Formula	Space group	Theory	Remark	Formation energy [eV per atom]
rhombohedral PbIn2O4	R-3m, #166	SCAN+rVV10	doubtful: it includes the strain energy of another functional's geometry	-1.50
monoclinic Cd4Pd6SnPb	C2/m, #12	HSE06	-	-0.57
trigonal LaCu3P2	P-3m1, #164	r2SCAN	-	-0.67
Ca2ScMoO6	C2/m	RPA@r2SCAN	doubtful: it includes the strain energy of another functional's geometry	-3.00